First-principles data

According to HISS, a Si vacancy with added 4 H near the interface of Si4O5N2 on Si(001) (1.0 Å into the Si from interface 1) (remark: one site in one model; its rebonding leaves an atom further out short of a bond; not checked against measurements) has a binding energy (positive if bound) relative to 4 free H atoms (charge +2 before and after) of 11.59 eV.